DFT results

TiKSe2 (11-20) surface (space group R3m, No. 160), film thickness 7.5 Å by DFT-HSE06 → largest spin moment on one atom 1.184 μB
ordered In0.2Ga0.4Al0.4Sb (100) surface (space group Imm2, No. 44), film thickness 8.9 Å by DFT-PBE → mean distance to the nearest neighbour 2.695 Å, distance between the film's outermost nuclei 7.422 Å, shortest distance between two atoms 2.665 Å
cubic PbF2 (111) surface, film thickness 13.6 Å by optB88-vdW → electron affinity 2.6 eV
ordered W0.5Mo0.5N (space group Pmm2, No. 25), Nb_{W}, substituted fraction x = 1/8 by DFT-PBEsol → density of states within about 0.4 eV of the Fermi level 0.521 states/eV per atom
Nb2YLaO8 (space group C2, No. 5), Ti_{Nb} (site 2 of 2), substituted fraction x = 1/4 by DFT (LDA) → substitution energy 1.7 eV
AuBe5-type Cu5Zr, V_{Zr}^{0}, periodic cell with 24 atoms by DFT-PBEsol → mean outward shift of the defect site's first shell of neighbours -0.005 Å, largest shift of a host atom 0.041 Å
Ca2Cl3Br (space group P-6m2), (11-20) surface, 4.7 Å film by DFT-PBEsol → electron affinity 2.0 eV
ordered Sc0.25Ga0.5Al0.25N (space group P-42m, No. 111), Al_{Ga}^{0}, 32-atom supercell, elemental reference states by PET-OMat-S (machine-learned potential) → defect formation energy -1.8 eV